First-principles data

N_ad on the (110) face of Mo, 1.8 × 10¹⁴ N atoms/cm², lowest-energy position
functional: rev-vdW-DF2
N height above the topmost atoms of the clean surface: 1.15 angstrom
r(N–nearest Mo): 1.96 angstrom
QTAIM charge of N: -1.18 e

the transition state for diffusion of N into the Si-terminated C54-TiSi2(111) surface, axes a < b < c, the most weakly bound atom of an adsorbed layer of 4.4 N atoms/nm² (3 per cell), with the others left on the surface, between its most stable site on the surface and that up to 2.15 Å deep
functional: rev-vdW-DF2
remark: the clean surface is partly reconstructed
N height above the topmost atoms of the clean surface: -0.25 angstrom
r(N–nearest Si): 1.81 angstrom
r(N–nearest Ti): 1.89 angstrom
nearest-neighbor N–N distance between this atom and the rest of the layer: 2.73 angstrom
QTAIM charge of N: -1.60 e

single N-for-Rh substitution 0.5 Å deep in Si-terminated RhSi(011) (MnP prototype), lattice parameters b < a < c, N moves off the lattice site on relaxation
functional: rev-vdW-DF2
N height above the topmost atoms of the clean surface: -0.93 angstrom
deviation of the nitrogen atom from the regular lattice position: 1.12 angstrom
r(N–nearest Si): 1.79 angstrom
QTAIM charge of N: -2.04 e
largest shift in a host atom's position: 0.48 angstrom

one N atom filling a single Rh vacancy 2.3 Å beneath the Al/Rh-terminated (110) facet of RhAl, nitrogen relaxes away from the ideal site
functional: rev-vdW-DF2
remark: metastable, as the impurity lies lower away from the site
N height above the topmost atoms of the clean surface: -3.01 angstrom
deviation of the nitrogen atom from the regular lattice position: 1.12 angstrom
r(N–nearest Al): 1.97 angstrom
r(N–nearest Rh): 2.10 angstrom
QTAIM charge of N: -2.04 e
largest shift in a host atom's position: 0.26 angstrom

N at a subsurface interstitial site of the Al/Ir-terminated IrAl(110) surface, N in its lowest-energy position at 2.15–4.3 Å depth, 2.0 atoms nm⁻²
functional: rev-vdW-DF2
remark: a whole plane shifted sideways, so it may depend on the slab's size
N height above the topmost atoms of the clean surface: -2.96 angstrom
r(N–nearest Al): 1.89 angstrom
r(N–nearest Ir): 1.99 angstrom
QTAIM charge of N: -1.72 e

one N atom filling a single Cu vacancy 3.5 Å beneath the Al-terminated (001) facet of CuAl2 (θ), nitrogen relaxes away from the ideal site
functional: rev-vdW-DF2
remark: metastable, as the impurity lies lower away from the site
N height above the topmost atoms of the clean surface: -3.02 angstrom
deviation of the nitrogen atom from the regular lattice position: 2.29 angstrom
r(N–nearest Al): 1.87 angstrom
QTAIM charge of N: -2.35 e
largest shift in a host atom's position: 0.51 angstrom

substitutional N at a lattice site 2.3 Å below the stepped Ru(10-15) surface, nitrogen relaxes away from the ideal site
functional: rev-vdW-DF2
N height above the topmost atoms of the clean surface: -0.29 angstrom
deviation of the nitrogen atom from the regular lattice position: 2.38 angstrom
r(N–nearest Ru): 1.96 angstrom
QTAIM charge of N: -0.92 e
largest shift in a host atom's position: 0.07 angstrom

subsurface interstitial N under the Ir(111) surface, the most weakly bound atom of an adsorbed layer of 5.2 N atoms/nm² (3 per cell), with the others left on the surface, most stable site up to 2.15 Å deep
functional: rev-vdW-DF2
N height above the topmost atoms of the clean surface: -0.44 angstrom
r(N–nearest Ir): 1.92 angstrom
nearest-neighbor N–N distance between this atom and the rest of the layer: 3.43 angstrom
QTAIM charge of N: -0.81 e

saddle-point configuration for an inward N hop at the Si-terminated IrSi(011) surface, axes b < a < c, 1.3 N atoms/nm², between its most stable site on the surface and that up to 2.15 Å deep
functional: rev-vdW-DF2
remark: a whole plane shifted sideways, so it may depend on the slab's size
N height above the topmost atoms of the clean surface: -2.05 angstrom
r(N–nearest Si): 1.80 angstrom
r(N–nearest Ir): 2.10 angstrom
QTAIM charge of N: -1.72 e

substitutional N at a top-layer Si site of the Si-terminated tetragonal MoSi2(112) surface, nitrogen relaxes away from the ideal site
functional: rev-vdW-DF2
N height above the topmost atoms of the clean surface: -0.31 angstrom
deviation of the nitrogen atom from the regular lattice position: 1.45 angstrom
r(N–nearest Si): 1.84 angstrom
r(N–nearest Mo): 2.04 angstrom
QTAIM charge of N: -1.77 e
largest shift in a host atom's position: 0.53 angstrom

atomic N on the Al-terminated Al3Ta(110) surface, 1.4 N atoms/nm², most stable site
functional: rev-vdW-DF2
N height above the topmost atoms of the clean surface: 0.56 angstrom
r(N–nearest Al): 1.84 angstrom
r(N–nearest Ta): 2.04 angstrom
QTAIM charge of N: -1.92 e

one N atom filling a single Ru vacancy 4.2 Å beneath the Al/Ru-terminated (110) facet of RuAl, nitrogen relaxes away from the ideal site
functional: rev-vdW-DF2
N height above the topmost atoms of the clean surface: -3.11 angstrom
deviation of the nitrogen atom from the regular lattice position: 2.15 angstrom
r(N–nearest Al): 1.83 angstrom
r(N–nearest Ru): 2.05 angstrom
QTAIM charge of N: -1.60 e
largest shift in a host atom's position: 0.42 angstrom